First-principles data

| Formula | Symmetry | Theory | Result |
|---|---|---|---|
| PbAl2SnO6 | #123 | MACE-MPA-0 (machine-learned potential) | elastic constant C44 47.83 GPa |
| Tl2ClBr | R-3m | HSE06@PBE | calculated E_g 2.64 eV |